Simulation summary

[DFT (PBEsol)] Ba1 Pb6 Pt2 Sr1 (space group Amm2): B0 = 58 GPa
[r2SCAN meta-GGA] Ba3 O2 P2 Se6 (space group P-3m1): B0 = 30 GPa
[DFT (PBEsol)] TaNb3Ru4 (space group P4/mmm): B0 = 250 GPa
[DFT (PBEsol)] I3 In2 Na1 (space group Immm): B0 = 18 GPa
[PET-MAD-S 1.6 (machine-learned potential)] BaLa2Pt (space group R-3m): B0 = 20 GPa
[SevenNet-l3i5 (machine-learned potential)] Ac1 H1 O2 (space group P2_1) (remark: doubtful): B0 = 67 GPa
[rVV10] Mo4 S2 Se3 Te3 (space group Pm): B0 = 48 GPa
[r2SCAN meta-GGA] Al4 Co5 Ga1 (space group P4/mmm): B0 = 200 GPa
[PET-OMAD-S+D3(BJ) (machine-learned potential)] InGaTeS (space group Pm): B0 = 36 GPa
[DFT (PBEsol)] Cs1 N4 Nb1 Rb1 V1 (space group F-43m): B0 = 106 GPa
[MACE-MPA-0+D3(BJ) (machine-learned potential)] Al1 Cl10 H4 In1 (space group P1): B0 = 6 GPa
[DFT (PBEsol)] Ir1 O4 Ru1 (space group I4_1md): B0 = 293 GPa
[SevenNet-0+D3(BJ) (machine-learned potential)] Mg1 O4 Os1 (space group Cmmm): B0 = 135 GPa
[MACE-MPA-0 (machine-learned potential)] Ba2 O4 Pb1 Pd1 (space group I4/mmm): B0 = 76 GPa
[r2SCAN meta-GGA] F7 Rb1 Sc2 (space group Cmmm): B0 = 84 GPa
[DFT (PBEsol)] Cd1 Cs1 F5 K2 (space group Immm): B0 = 38 GPa
[DFT (PBEsol)] BaO3 (space group Aea2): B0 = 53 GPa
[PET-OMAD-S+D3(BJ) (machine-learned potential)] Be2CdSe3 (space group Fdd2): B0 = 70 GPa
[PET-OMat-S (machine-learned potential)] C3 Ge2 S3 Si1 Zn3 (space group P31m): B0 = 110 GPa
[DFT (PBEsol)] HfTi2C (space group Cmmm): B0 = 137 GPa
[EAM (force field)] Pd1 Ta3 (space group Pm-3n): B0 = 178 GPa
[DFT (PBEsol)] Cr3 Pd2 V3 (space group R32): B0 = 108 GPa
[PET-MAD-S 1.6 (machine-learned potential)] BeZn3Se3S (space group R3m): B0 = 67 GPa
[EAM (force field)] Co1 Cu2 Zr1 (space group Fmmm) (remark: doubtful: it relaxed to a cell whose proportions differ from the given one's by over 8%): B0 = 134 GPa